* Mn2B (dimanganese boride) [I4/mcm, #140]: PBEsol ΔEf -0.5 eV/atom; vs experimental value: formation enthalpy -91.6 kJ/mol, or -0.316 eV/atom (tetragonal, 298 K)
* Sc2TiGeC [P4/mmm]: MACE-MPA-0 (machine-learned potential) ΔEf -0.7 eV/atom
* Zn4CdS3Se2 [I4mm, #107]: r²SCAN density 5.366 g/cm3, average nearest-neighbor distance 2.408 Å, lattice constant a 3.554 Å, unit cell dimension c 30.78 Å, average of the 6 shortest interatomic distances from the Zn site 2.693 Å
* WV2N [C2/m, #12]: r²SCAN density 10.57 g/cm3, average nearest-neighbor distance 1.991 Å, lattice constant a 7.933 Å, b lattice parameter 4.296 Å, unit cell dimension c 2.789 Å, angle β between the conventional lattice vectors a and c 97.62 deg
* CdAsO2Cl [P21/m, #11], on the lattice of CdSbO2Cl: PBE0 calculated Eg 4.1 eV
* Co3PdMn4 [Im-3m, #229], on the lattice of Co3NiMn4: LDA net spin moment 2.1 μB per atom
* HfNbCSi [Pmn21, #31]: PET-MAD-S 1.6 (machine-learned potential) ΔEf -0.6 eV/atom
* Hf3As4 [I-43d, #220]: PET-OMat-S (machine-learned potential) VRH shear modulus G 50.34 GPa, VRH Young's modulus 132.5 GPa, stiffness matrix element C11 198.8 GPa, stiffness matrix element C12 80.76 GPa, stiffness matrix element C44 45.25 GPa, VRH Poisson's ratio 0.316
* AuCu3Zn4 [P4/mmm, #123], +3% shear strain between [100] and [001]: PBEsol electronic DOS in a window of about ±0.2 eV centered on the Fermi energy 0.253 states/eV per atom, strain energy 3.408 meV/atom, shear stress τ 2.666 GPa
* ReMn2Ga [Fm-3m]: r²SCAN+rVV10 calculated Eg 0.0 eV
* Pd7In [I4/mmm, #139]: PBEsol compression modulus 189 GPa
* CaLaZn4 [F-43m, #216]: r²SCAN electronic DOS in a window of about ±0.2 eV centered on the Fermi energy 0.485 states/eV per atom, free-carrier plasma energy averaged over all directions 4.268 eV, ρ0λ averaged over transport directions 16.06 10⁻¹⁶ Ω m²
* LaGdCo6B4 [P6/mmm, #191]: PBEsol stiffness matrix element C13 168.3 GPa, stiffness matrix element C33 296.7 GPa, stiffness matrix element C44 122.5 GPa, highest Γ-point phonon frequency of the simulation cell 638.6 cm-1, max. atomic spin moment ms 6.931 μ_B, energy relative to the composition-weighted average of GdCo3B2 and LaCo3B2 in their P6/mmm forms 5.840 meV/atom
* cubic titanium(IV) carbide, -0.75% uniaxial strain along [001]: MEAM (force field) strain energy 0.942 meV/atom, tension-positive uniaxial stress -3.768 GPa
* Zn2SeTe [R3m, #160]: r²SCAN average volume per atom 26 Å^3/atom
* ScZr3Ge2 [P-4m2, #115]: PBEsol electronic DOS in a window of about ±0.2 eV centered on the Fermi energy 0.814 states/eV per atom, VRH shear modulus G 61.71 GPa, VRH Young's modulus 157.1 GPa, stiffness matrix element C11 161.2 GPa, stiffness matrix element C12 88.33 GPa, stiffness matrix element C13 72.60 GPa